First-principles data

| crystal | symmetry | system | method | remark | result |
|---|---|---|---|---|---|
| BaMnGa2Ge | P4/mmm, tetragonal | +2.4% (100) biaxial strain, out-of-plane dimension fixed | WC | - | average DOS within approximately ±0.2 eV of the Fermi level 0.452 states/eV per atom; ΔE vs. the undeformed cell 15.63 meV per atom; average of the two in-plane principal stresses (tension taken as positive) 4.685 GPa |
| Mg2YSnN | P4/mmm, tetragonal | - | optB88-vdW | - | average DOS within approximately ±0.2 eV of the Fermi level 0.101 states/eV per atom |
| HfNi2Si2 | I4/mmm, tetragonal | - | HSE06 | - | average DOS within approximately ±0.2 eV of the Fermi level 0.345 states/eV per atom |
| Ba2RuAgC | P4/mmm | - | HSE06 | doubtful | average DOS within approximately ±0.2 eV of the Fermi level 0.322 states/eV per atom |
| SrCdIn2Sn | I4mm, tetragonal | - | r2SCAN+rVV10 | - | average DOS within approximately ±0.2 eV of the Fermi level 0.277 states/eV per atom |
| Pb3Ge5 | Amm2, orthorhombic | +0.75% isotropic strain within the (010) plane | WC | - | average DOS within approximately ±0.2 eV of the Fermi level 0.213 states/eV per atom |
| Ir7Zn | Fm-3m, cubic | - | SOGGA | doubtful | average DOS within approximately ±0.2 eV of the Fermi level 0.750 states/eV per atom |
| LuZr2N3 | I4/mmm, tetragonal | - | HSE06 | - | average DOS within approximately ±0.2 eV of the Fermi level 0.195 states/eV per atom |